Calculated properties

Formula  Symmetry  Case  Functional  Remark  Result  observed
hexagonal nickel selenide (10-10) surface  No. 194  6.3 Å thick layer  r2SCAN  -  computed band gap 0.00 eV  -
wurtzite BP  P63mc  Ge substituting for P, 1 in 18  PET-OMat-S+D3(BJ) (machine-learned potential)  -  substitution energy 2.13 eV  -
La4AgAuCu2Se8  P2  -  SevenNet-0 (machine-learned potential)  doubtful: the cell and its end members may not have kept one structure  energy of mixing from La2AuCuSe4 and La2AgCuSe4 in the Pma2 structure 0.717 meV/atom  -
vanadium dioxide(R)  -  (100) surface, 11.5 Å thick layer  PBEsol  -  density of states within about 0.2 eV of the Fermi level 0.478 states/eV per atom; spin polarisation near the Fermi level 86.42 %; largest spin moment on one atom 1.239 μB  -
potassium chloride  -  (110)-oriented film, ~8 Å thick  PW91  -  computed band gap 4.12 eV  -
monoclinic ordered PbS0.8Se0.2 (100) surface  No. 12  18.5 Å thick layer  revTPSS  -  electron affinity 3.86 eV  -
orthorhombic Al1 As2 Ga2 Sb1  No. 44  -  PBE  -  lattice constant a 4.190 Å; lattice constant b 12.53 Å; lattice constant c 5.903 Å; density 4.695 g/cm³; mean distance to the nearest neighbour 2.520 Å; shortest distance between two atoms 2.491 Å  -
monoclinic B2 Ba2 Ca1 O6 (100) surface  No. 12  4.2 Å thick layer  PBEsol  -  mean distance to the nearest neighbour 1.703 Å; distance between the film's outermost nuclei 3.916 Å; shortest distance between two atoms 1.369 Å  -
orthorhombic Hf1 Nb1 O8 Ta2  No. 44  -  PBE  -  density of states within about 0.4 eV of the Fermi level 0.373 states/eV per atom  -
Ca2N  R-3m  (11-20) surface, 5.3 Å film  WC  doubtful: it includes the strain energy of another functional's geometry  surface energy 1.11 J/m²  -
orthorhombic Ir1 Si1 Ti1  No. 62  -  PET-MAD-S 1.6 (machine-learned potential)  -  formation energy -1.10 eV per atom  -
Na2Pt  P63/mmc  (10-10) surface, 4.2 Å film  PBEsol  doubtful  surface energy 0.41 J/m²  -
orthorhombic Br3 Cs2 I1 Pt1  No. 38  sulfur-on-iodine substitution, 1 out of 4  PBEsol  -  substitution energy 1.53 eV  -
rhombohedral bismuth telluride  No. 166  -  PBE+D3(BJ)  -  lattice constant a 4.387 Å; lattice constant c 30.26 Å; density 7.908 g/cm³; mean distance to the nearest neighbour 3.104 Å; mean spacing of the layers 10.09 Å  a = 4.37, c = 30.42 Å (C33), density 7.7 g/cm³ (tetradymite)
tetragonal Ru2 Si2 Y1 (100) surface  No. 139  6.2 Å thick layer  r2SCAN  doubtful: it includes the strain energy of another functional's geometry  surface energy 2.38 J/m²  -
wurtzite indium phosphide  No. 186  germanium-on-indium substitution, 1 out of 18  r2SCAN  -  lattice constant a 4.172 Å; lattice constant c 6.803 Å; mean distance from the doped site to its 4 nearest neighbours 2.426 Å; change in volume per atom -0.464 %  -
ZrSn3S8  R-3m  Sb substituting for S (next to 2 Sn and 1 Zr), 12.5% Sb  PBEsol  -  mean distance from the doped site to its 3 nearest neighbours 2.523 Å; change in volume per atom 10.34 %  -
Br6 Cd1 Ge1  -  2D form  r2SCAN  -  electron affinity 5.35 eV  -
BaPbSSe  R3m  (11-20) surface, 4.5 Å film  PBE  -  electron affinity 1.93 eV  -
rhombohedral Cd1 Pb1 S1 Se1 (11-20) surface  No. 160  4.0 Å thick layer  PET-MAD-S 1.6 (machine-learned potential)  -  surface energy 0.17 J/m²  -
silica  -  (001)-oriented film, approx. thickness 7 Å, Se instead of the outermost O  HSE06@PBE  -  computed band gap 3.54 eV  -
B2 TiRu  Pm-3m  neutral Ru-on-Ti antisite, 32-atom cell  PBE  -  density of states within about 0.4 eV of the Fermi level 0.460 states/eV per atom  -
orthorhombic Co1 Ge1 Ni1 Si1 (010) surface  No. 26  17.4 Å thick layer  PBEsol  -  density of states within about 0.2 eV of the Fermi level 0.356 states/eV per atom  -
monoclinic Be6 S1 Te5  No. 8  -  PET-MAD-S 1.6 (machine-learned potential)  -  shear modulus (Hill average) 42.90 GPa; Young's modulus (Hill average) 104.2 GPa; highest zone-centre vibration of the computed cell 530.2 cm⁻¹; energy of mixing from BeS and BeTe in the F-43m structure 40.58 meV/atom; Poisson's ratio (Hill average) 0.215; longitudinal speed of sound in a polycrystal 4.985 km/s  -
hexagonal molybdenum monocarbide  No. 194  -  PBEsol  -  lattice constant a 2.886 Å; lattice constant c 5.675 Å; density 8.761 g/cm³; mean distance to the nearest neighbour 2.188 Å; shortest distance between two atoms 2.188 Å  MoC (hexagonal): density 8.8 g/cm³ (theoretical density, approximate)
BaAl2B2O7  R32  -  r2SCAN  -  formation energy -3.06 eV per atom  -
orthorhombic Ge1 Hf1 O8 Si1 Sn1  No. 47  -  SevenNet-l3i5 (machine-learned potential)  -  elastic Debye temperature 582.1 K  -
Si3C  P3m1  (11-20) surface, 10.1 Å film  LDA  -  density of states within about 0.2 eV of the Fermi level 0.144 states/eV per atom  -
monoclinic O2 S1 Te1 Zr2  No. 4  -  PBE  -  volume 17.4 Å³ per atom  -
InAlSe2  -  sheet  PBE  -  ionization energy 5.74 eV  -
bismuth-I  -  substitutional lead atom, Pb doping level: 3.12%  r²SCAN+rVV10  doubtful  density of states within about 0.4 eV of the Fermi level 0.199 states/eV per atom  -
orthorhombic As1 Mg1 P1 Si1  No. 24  -  PET-OMat-S (machine-learned potential)  -  transverse speed of sound in a polycrystal 3.260 km/s; elastic Debye temperature 383.2 K  -